compound & symmetry & functional & remark & result \\
\hline
AuPSr & No. 187 & r2SCAN meta-GGA & metallic, and in good metals electrons carry most of the heat & K/μ 1.75; longitudinal speed of sound 4.06 km/s; transverse acoustic velocity 2.31 km/s; average sound speed v$_{avg}$ 2.57 km/s; characteristic Debye temperature Θ 269 K; minimum lattice thermal conductivity 0.60 W/mK \\
BiIMgSr & No. 166 & r²SCAN+rVV10 & - & calculated direct band gap with SOC 1.33 eV \\
Sc6Ni16Ge7 & Fm-3m & r2SCAN meta-GGA & - & Ge 4p PDOS per atom integrated over occupied states 3.4; germanium 4p band centre (filled states only, Fermi level at zero) -4.24 eV \\
Sc3Au2In & P-3m1 & r2SCAN meta-GGA & - & In 5p PDOS per atom integrated over occupied states 2.9; indium 5p band centre (filled states only, Fermi level at zero) -2.70 eV \\
LiCr2VO6 & R3 & r²SCAN+U shifted to the HSE06 gap & - & calculated excess of the optical onset over the energy gap 0.06 eV; photon energy hν at the 10 per micron onset of direct absorption 2.68 eV; α$_{direct}$ at λ = 589 nm 0.00 per μm; photovoltaic efficiency limit of a 0.5 μm film from direct optical transitions 10.9 % \\
Ag$_{7}$Al$_{2}$Mg$_{2}$ & No. 44 & r2SCAN meta-GGA & - & real dielectric function ε$_{1}$(633 nm) -13; ε$_{2}$ at 633 nm 21 \\
As$_{2}$Cs$_{2}$KSc & No. 72 & r²SCAN+rVV10 shifted to the HSE06 gap & - & refractive index in the long-wavelength limit 2.42; high-frequency relative permittivity 5.85; refractive index at 589 nm 2.83; long-wavelength birefringence 0.173; birefringence Δn at 589 nm 0.362; photon energy hν at the 1 per micron onset of direct absorption 1.89 eV \\
CsRbS$_{2}$SiTe & No. 12 & r²SCAN+rVV10 & - & ⟨V$_{Bader}$⟩(Cs) 39.6 Å3; ⟨V$_{Bader}$⟩(Rb) 29.9 Å3; ⟨V$_{Bader}$⟩(Si) 8.9 Å3; ⟨V$_{Bader}$⟩(Te) 53.0 Å3; ⟨V$_{Bader}$⟩(S) 37.3 Å3 \\